First-principles data

Task: estimate the ωB97X-D3(BJ) result for vapor-phase Si2H6 addition to VOCl3 producing V(SiH3O)(SiH3)Cl3 (remark: a species has a lower, rearranged form).
Answer: Hirshfeld charge on V in the product 0.34 e and Si Hirshfeld charge (reaction site, product) 0.43 e